Simulation summary

[DFT (r2SCAN)] C solute at the Σ5(210)[001] STGB in bcc W, solute swapped for a W atom 1.1 Å from the plane of the boundary, one per 0.90 nm² of boundary area (remark: this method missed its lab check; the solute relaxes over 1 Å off that site): segregation energy from an interstitial site in bulk W (negative if bound) = -2.73 eV